| compound | case | functional | remark | result |
|---|---|---|---|---|
| a-SiOₓ (x = 1.5, Si44O66 model) | one N2 molecule | rev-vdW-DF2 on r2SCAN+rVV10 geometries | not checked against measurements; the glass is a bond-switching model; in some cells the top is approximate, as no saddle converged, or a lower site may be missing | barrier to diffusion (highest point of the easiest path through the glass, relative to the lowest site, median over 5 cells) 1.27 eV |
| WO3 glass | one He atom, at one cell's bottleneck, centred 3.65 Å from the nearest atom of the undisturbed glass, closest contact He to O 3.64 Å | r2SCAN+rVV10 | not checked against measurements; a learned potential made the glass; its cells are open ones, with large voids; counted from a lower form of the glass; the top is approximate, as no saddle converged | barrier to diffusion (highest point of the easiest path through the glass, relative to the lowest site) 0.00 eV |
| amorphous TiSi2O6 | one NO molecule | PBE0-D3(BJ) on r2SCAN+rVV10 geometries | not checked against measurements; a learned potential made the glass; the search can miss sites where the gas takes an electron or reacts; in some cells counted from a lower form of the glass, or the top is approximate, as no saddle converged | barrier to diffusion (highest point of the easiest path through the glass, relative to the lowest site, median over 5 cells) 1.19 eV |